Computed values

| crystal | symmetry | system | functional | remark | result |
|---|---|---|---|---|---|
| F solute at the Σ5 (310)[001] STGB in bcc Mo | - | interstitial site, solute coverage 3.19 atoms/nm² | r²SCAN + Landauer transport | this method missed its lab check on pure metals' clean boundaries | increase in resistance-area product over the clean boundary 0.341 fΩ m²; resistance–area product (RA) 1.01 fΩ m²; average probability of electron reflection 55.3 %; areal Landauer conductance 0.5490 ×10¹⁵ S/m² |
| Si(001)-(2×1) surface terminated with hydrogen except at the reaction site | - | band of the antisymmetric deformation of SiH3 bonded to Ge (mixed with the antisymmetric deformation of SiH3 bonded to Si; 2 modes per cell) at the reacting site after the step Si2H6(g) → SiH3* + SiH3* (at the two atoms of one dimer (bare Si and bare Ge)), lateral cell size 2.4 nm² | PBEsol | not checked against measurements; the product may have lower forms | out-of-plane IR intensity per cell 6.1 km/mol |
| gas-phase DEA pathway of Hf(SiH3)4 with Hf(SiH3)3⁻ as the ionic fragment and SiH3 as the neutral fragment | - | - | ωB97M-V//ωB97X-D3(BJ) | not checked against measurements; a ground state's spin is unsure; spin-contaminated | thermochemical threshold at 0 K 0.83 eV |
| Si0.5Ge0.5(100), with OH on each dimer's Si and H on its Ge, on alternate sides of the row | - | etch step (*Ge)(*GeH)(*Si)Si(OH) + HF(g) + H2O(g) → (*Ge)(*GeH)SiF(OH) + *SiH + H2O(g) (HF breaking the Si-Si back bond, with H2O as the proton's relay), at the Si that starts bonded to O at 1.66, Si at 2.36, Ge at 2.40 and Ge at 2.47 Å, whose 2.36 Å bond breaks, 1.22 nm² cell | r²SCAN+rVV10 | one random arrangement of the alloy; other bonds change too | barrier ZPE correction (referenced to the adsorbed initial state) -0.15 eV; ZPE correction to the transition-state energy relative to the separated reactants 0.05 eV; ΔE_ZPE (separated reactants → separated products) 0.03 eV |
| Hf2CuGe4 | Cmcm | r2SCAN-relaxed structure, c < a < b | r²SCAN | - | specific Sharvin conductance, (111) plane 0.362 ×10¹⁵ S/m² |
| YCl(SH)⁻ formation by electron attachment to gas-phase YCl2(SH) with loss of a neutral chlorine atom | - | - | CCSD(T)//ωB97X-D3(BJ) | not checked against measurements | thermochemical threshold at 0 K 3.72 eV |
| model SiOCH: methylated a-SiO2, 2.8 Si-CH3 nm⁻², 1.4 OH nm⁻² | - | reaction Ru(tmm)(CO)3 → Ru(tmm)(CO)2* + CO (Ru(tmm)(CO)3 = tricarbonyl(trimethylenemethane)ruthenium), lateral cell area: 1.45 nm² | HSE06-D3(BJ)//r²SCAN+rVV10 | not checked against measurements; one patch of a glass that a learned potential made; the slab may have a lower form | reaction energy from the separated reactants to the adsorbed products 0.64 eV; reaction energy to the fully separated products, referenced to the separated reactants 1.07 eV; by-product desorption energy 0.42 eV |
| gaseous Nb(CH3)3Cl | - | - | ωB97X-D3(BJ) | - | dipole moment μ 2.04 D |
| reaction Al(CH3CH(CH2)CH3)(N(CH3)2)* → Al(N(CH3)2)* + CH3CH(CH2)CH3* on Al/Sc-terminated Al3Sc(111) | - | - | optB88-vdW//rev-vdW-DF2 | this method puts whole depositions too far uphill | reaction energy for separately adsorbed reactants and products 0.74 eV |
| gas-phase dissociative electron attachment e⁻ + ScMe2(OH) → ScMe(OH)⁻ + CH3 | - | - | CCSD(T)//ωB97X-D3(BJ) | not checked against measurements | thermochemical threshold at 0 K 2.11 eV |
| Ir(111), with a quarter layer of O in fcc hollows (2×2) | - | N atom (in N2; bonded to N, and to Ir of the surface) of reacted N2O (split into N2 (on Ir) and O (on Ir)), coverage 0.98 per nm² | PBEsol ΔSCF on r²SCAN+rVV10 geometries | not checked against measurements; other products may be lower | N 1s core-level shift vs. N-bonded N in gaseous N2O (adsorbate-free surface work function added to the binding energy) -2.17 eV |
| Ta | Im-3m | free-standing 1.17 nm thick (110) film, 5 atomic planes, ordered array of 6.5 Cl adatoms per nm² on the upper surface, at 300 K, current flow in the [1-1-1] direction | PBEsol + non-self-consistent spin-orbit coupling on rescaled r²SCAN geometries | not checked against measurements | conductance per unit width in the ballistic limit (Fermi energy shifted by -0.2 eV) 17.5 G₀/nm; conductance per unit width in the ballistic limit (Fermi energy shifted by -0.1 eV) 17.1 G₀/nm; conductance per unit width in the ballistic limit (Fermi energy shifted by +0.1 eV) 15.7 G₀/nm; conductance per unit width in the ballistic limit (Fermi energy shifted by +0.2 eV) 14.8 G₀/nm |